| compound | case | theory | remark | result |
|---|---|---|---|---|
| amorphous SiO2 surface with OH at an areal density of 4.1 nm⁻² | Al atom (bonded to 3 C, and to O of the surface) of intact adsorbed AlEt3, adsorption density 0.69 nm⁻² | r2SCAN on r2SCAN+rVV10 geometries | one small patch, and a learned potential made the glass; the surface is metastable, as it has a lower form; at best metastable, as a reacted form is lower | Bader charge of Al (ground state) 2.29 e; Bader charge of Al (with the core hole, counting its charge) 2.35 e; adsorbate's gain of Bader electrons with the core hole (which overstates the charge transfer) 0.12 |
| wurtzite-structure AlN with 8.33% of its cation sites occupied by Lu | (0001) film, +2% biaxial strain, one Al44Lu4N48 SQS | r2SCAN+rVV10 | - | effective coordination number of Al 4.0; mean bond length of Al 1.915 Å; effective coordination number of Lu 4.1; mean bond length of Lu 2.163 Å; effective coordination number of N 3.9; mean bond length of N 1.923 Å |